Q: What does r2SCAN+rVV10 give for Ba2I6LiRb (R3, No. 146)?
A: The Rb 4p orbital occupancy per atom is 6.0, the centre of gravity of the occupied Rb 4p states with respect to the top of the valence band is -9.44 eV, the Ba 5p orbital occupancy per atom is 6.0, the centre of gravity of the occupied Ba 5p states with respect to the top of the valence band is -12.02 eV, the I 5p orbital occupancy per atom is 5.7 and the centre of gravity of the occupied I 5p states with respect to the top of the valence band is -0.77 eV.